Calculated properties

## tetragonal Cs2GeF2Cl4 [No. 139]
PET-MAD-S 1.6 (machine-learned potential) results
E_form: -2.09 eV/atom

## RuSn5Pb3 [P-62m]
r²SCAN results
E_form: 0.05 eV/atom

## trigonal MgCuAs [No. 156]
PET-OMat-S (machine-learned potential) results
E_form: -0.29 eV/atom

## orthorhombic InGaN2 [No. 26]
PET-OMAD-S (machine-learned potential) results
E_form: -0.28 eV/atom

## CaZn2Al2 [I4/mmm]
MS-PBEl results
remark: doubtful: it includes the strain energy of another functional's geometry
E_form: -0.28 eV/atom

## monoclinic Ga4S3Te3 [No. 8]
r²SCAN+D3(BJ)+SOC results
remark: doubtful: it includes the strain energy of another functional's geometry
E_form: -0.45 eV/atom

## tetragonal LaPdAgSn2 [No. 129]
BLYP results
remark: doubtful: it includes the strain energy of another functional's geometry
E_form: -0.51 eV/atom

## CaY2O4 [Fd-3m]
LDA results
E_form: -3.72 eV/atom

## tetragonal MgSc3Ru2 [No. 123]
r²SCAN+D3(BJ)-ATM results
E_form: -0.51 eV/atom

## tetragonal NaFeP [No. 129]
optPBE-vdW results
remark: doubtful: it includes the strain energy of another functional's geometry
E_form: -0.49 eV/atom

## rhombohedral Cr3N2 [No. 167]
HSE06 results
remark: doubtful: it includes the strain energy of another functional's geometry
E_form: 0.30 eV/atom

## V2NbGa2 [P4/mbm]
GGA-PBEsol results
E_form: -0.22 eV/atom